Simulation summary

compound, symmetry, theory, result
trigonal La3CoGa2O9, #164, r²SCAN+U, shortest Co–O distance 1.90 Å; shortest Ga–O distance 1.92 Å; shortest La–O distance 2.68 Å
RhSe4, P21/c, r²SCAN+rVV10, perceptual lightness L* 73; CIE a* -4; CIELAB b* 2; chroma (C*ab) 4
trigonal Ce2N2Se, #164, r²SCAN, r²SCAN bandgap excluding SOC 1.10 eV
tetragonal MnCo2PtN, #123, r²SCAN, log-log slope of magnetic moment versus volume 0.49; B 213 GPa
C19H15ClN2O, P-1, r²SCAN+rVV10 shifted to the HSE06 gap, refractive index in the long-wavelength limit 1.90; optical permittivity ε_opt 3.63; n at 589 nm 2.04; long-wavelength refractive-index anisotropy 0.591; birefringence (λ = 589 nm) 0.846; photon energy at which the direct absorption coefficient reaches 1 μm⁻¹ 3.02 eV
orthorhombic Sr3MgIn, #63, r²SCAN, "ħω_p 2.32 eV; r.m.s. Fermi speed 3.35 ×10⁵ m/s; product of resistivity and mean free path 34.2 ×10⁻¹⁶ Ω m²; ħω_p,min 2.17 eV; plasma frequency along the direction where it is highest 2.53 eV; ρ × λ (best axis) 31.8 ×10⁻¹⁶ Ω m²"
cubic HfZr3O, #221, r²SCAN, R(450 nm) 62 %; R(550 nm) 65 %; R(633 nm) 59 %; R(650 nm) 58 %
C5H6O3, P21/c, r²SCAN+rVV10, mean Bader effective charge QB of C 0.53 e; mean Bader effective charge QB of H 0.18 e; mean Bader effective charge QB of O -1.24 e